First-principles data

A surface Cu atom (bonded to 9 Cu, and to N of the adsorbate; 0.3 Å above the adsorbate-free surface's top heavy atom; one of 2 alike) beside intact adsorbed HfCp(NMe2)3 on bare Cu(100) (coverage 0.99 per nm²) was studied in RPBE ΔSCF on r2SCAN+rVV10 geometries (remark: its lab check passed, but had no case like this), where its Cu 2p3/2 binding energy (referenced to the Fermi level, calibrated to one measured line) equals 932.51 eV and its Cu 2p3/2 chemical shift referenced to the substrate's own Cu 2p3/2 line equals -0.30 eV.